[r2SCANh] Ir3Ge7-type trimolybdenum heptaantimonide: volume per atom = 22.0 Å³/atom
[vdW-DF2] Ag₂Lu (I4/mmm): volume per atom = 22.6 Å³/atom